Simulation summary

With r2SCAN+U, we obtain for Mg<sub>31</sub>NiO<sub>32</sub> in Pm-3m a VB effective density of states at 300 K of 3.8e+20 per cm³, a valence-band separation E<sub>v1</sub> − E<sub>v2</sub> within the VBM spin channel of 0.00 eV and a separation of the valence-band edges of the two spin channels of 0.36 eV.

Calculations on LaPuCl<sub>6</sub> in P-6 with r2SCAN+rVV10 yield a VB effective density of states at 300 K of 1.3e+21 per cm³, a valence-band separation E<sub>v1</sub> − E<sub>v2</sub> within the VBM spin channel of 0.11 eV and a separation of the valence-band edges of the two spin channels of 1.82 eV.

With r2SCAN+U, we obtain for YbCoO<sub>3</sub> in Pnma a VB effective density of states at 300 K of 2.3e+20 per cm³, a valence-band separation E<sub>v1</sub> − E<sub>v2</sub> within the VBM spin channel of 0.00 eV and a separation of the valence-band edges of the two spin channels of 0.20 eV.

With r²SCAN, we obtain for Cs<sub>4</sub>CaPu<sub>3</sub>O<sub>12</sub> in Im-3m a VB effective density of states at 300 K of 3.5e+19 per cm³, a valence-band separation E<sub>v1</sub> − E<sub>v2</sub> within the VBM spin channel of 0.26 eV and a separation of the valence-band edges of the two spin channels of 1.07 eV.

With r²SCAN, we obtain for EuYSi<sub>4</sub>N<sub>7</sub> in P6<sub>3</sub>mc a VB effective density of states at 300 K of 8.7e+20 per cm³, a valence-band separation E<sub>v1</sub> − E<sub>v2</sub> within the VBM spin channel of 0.00 eV and a separation of the valence-band edges of the two spin channels of 2.44 eV.

Calculations on NiNb3(PO4)6 in P1 with r2SCAN+U yield a VB effective density of states at 300 K of 3.8e+20 per cm³, a valence-band separation E<sub>v1</sub> − E<sub>v2</sub> within the VBM spin channel of 0.23 eV and a separation of the valence-band edges of the two spin channels of 0.29 eV.

Calculations on Sr<sub>4</sub>BiO<sub>7</sub> in P2<sub>1</sub> with r²SCAN yield a VB effective density of states at 300 K of 2.8e+20 per cm³, a valence-band separation E<sub>v1</sub> − E<sub>v2</sub> within the VBM spin channel of 0.00 eV and a separation of the valence-band edges of the two spin channels of 0.05 eV.

Calculations on vanadyl difluoride in P1 with r2SCAN+U yield a VB effective density of states at 300 K of 9e+20 per cm³, a valence-band separation E<sub>v1</sub> − E<sub>v2</sub> within the VBM spin channel of 0.02 eV and a separation of the valence-band edges of the two spin channels of 0.09 eV.

With r2SCAN+rVV10, we obtain for Ba2NpSnS6 in P21/c a VB effective density of states at 300 K of 9.6e+19 per cm³, a valence-band separation E<sub>v1</sub> − E<sub>v2</sub> within the VBM spin channel of 0.00 eV and a separation of the valence-band edges of the two spin channels of 0.53 eV.

With r2SCAN+rVV10, we obtain for RbPuGeS3 in P21/m a VB effective density of states at 300 K of 7e+20 per cm³, a valence-band separation E<sub>v1</sub> − E<sub>v2</sub> within the VBM spin channel of 0.00 eV and a separation of the valence-band edges of the two spin channels of 0.79 eV.

Calculations on C<sub>24</sub>H<sub>22</sub>Mn<sub>3</sub>N<sub>28</sub> in C2 with r2SCAN+rVV10 yield a VB effective density of states at 300 K of 4.5e+20 per cm³, a valence-band separation E<sub>v1</sub> − E<sub>v2</sub> within the VBM spin channel of 0.20 eV and a separation of the valence-band edges of the two spin channels of 0.41 eV.

With r²SCAN, we obtain for LiGd<sub>3</sub>SiS<sub>7</sub> in P6<sub>3</sub> a VB effective density of states at 300 K of 6.8e+19 per cm³, a valence-band separation E<sub>v1</sub> − E<sub>v2</sub> within the VBM spin channel of 0.00 eV and a separation of the valence-band edges of the two spin channels of 0.02 eV.

With r2SCAN+U, we obtain for MgNi2O4 in Cm a VB effective density of states at 300 K of 6.2e+19 per cm³, a valence-band separation E<sub>v1</sub> − E<sub>v2</sub> within the VBM spin channel of 0.04 eV and a separation of the valence-band edges of the two spin channels of 1.11 eV.

With r²SCAN, we obtain for europium(II) borohydride in Fdd2 a VB effective density of states at 300 K of 1.3e+21 per cm³ and a valence-band separation E<sub>v1</sub> − E<sub>v2</sub> within the VBM spin channel of 0.00 eV.

Calculations on PmGdV<sub>2</sub>O<sub>8</sub> in I-4m2 with r²SCAN yield a VB effective density of states at 300 K of 4.6e+20 per cm³, a valence-band separation E<sub>v1</sub> − E<sub>v2</sub> within the VBM spin channel of 0.00 eV and a separation of the valence-band edges of the two spin channels of 0.01 eV.

With r2SCAN+rVV10, we obtain for UHSeBr in R3m a VB effective density of states at 300 K of 4.3e+20 per cm³, a valence-band separation E<sub>v1</sub> − E<sub>v2</sub> within the VBM spin channel of 0.00 eV and a separation of the valence-band edges of the two spin channels of 1.09 eV.